Calculated properties

* first intermediate in the aqueous cleavage of the Ti-O bond of Ti(OH)3-OTi(OH)3 (a cluster model of TiO2) by two HF, 3 further explicit waters, etchant at 1 mol/L, its parts already together, a path on which the metal first binds the new group; at this point: with the bond whole and a new group other than water on the metal: B3LYP-D4/C-PCM Ti-F distance (new bond) 1.866 Å, angle between the new bond and the bond to the leaving group 143 degrees
* gas-phase reaction Ti(CH3O)2F2 + CH3OH → Ti(CH3O)3F + HF: ωB97X-D3(BJ) Ti-F distance (reacting bond in the first reactant) 1.78 Å, Ti-F Mayer bond order (reacting bond in the first reactant) 0.90, Hirshfeld charge on the Ti in the first reactant 0.73 e, H-O distance (reacting bond in the second reactant) 0.96 Å, H-O Mayer bond order (reacting bond in the second reactant) 0.98